Within DFT-LDA, monoclinic Zr2HfSe3S3 [Cm] (remark: doubtful) is found to have an electron band mass of 0.52 m_0.

Within AM05, Mg3Zn5O8 [Pm] is found to have an electron band mass of 0.23 m_0.

monoclinic YClBr2 [C2/m] was studied in HLE17 (remark: doubtful), where its electron band mass equals 2.09 m_0.

Within DFT-LDA, InGaAl2B2P6 [P1] is found to have an electron band mass of 0.34 m_0.

Within DFT (r2SCAN), Sr2ScO3F [P4/nmm] is found to have an electron band mass of 0.49 m_0.

A two-dimensional structure of monoclinic Mo2SeTe3 [P2/m] (4 layers) was studied in r2SCAN+rVV10, where its electron band mass equals 0.60 m_0.

monoclinic Sn2Pb4Te3Se3 [C2/m] was studied in OFR2 (remark: doubtful: the gap is so narrow that the bands may be inverted), where its electron band mass equals 0.13 m_0.

Within DFT (PBEsol), monoclinic GaFrS2 [C2/c] is found to have an electron band mass of 0.26 m_0.

trigonal CoAgCs2I6 [P-3m1] was studied in DFT (r2SCAN), where its electron band mass equals 1.18 m_0.

Within LAK, monoclinic NbAlO4 [C2/c] (remark: doubtful) is found to have an electron band mass of 4.22 m_0.

BSiGeP [P-4] was studied in DFT (PBEsol) (remark: doubtful: the gap is so narrow that the bands may be inverted), where its electron band mass equals 0.30 m_0.

monoclinic Pt4SrP6 [C2/c] was studied in DFT (PBEsol), where its electron band mass equals 0.29 m_0.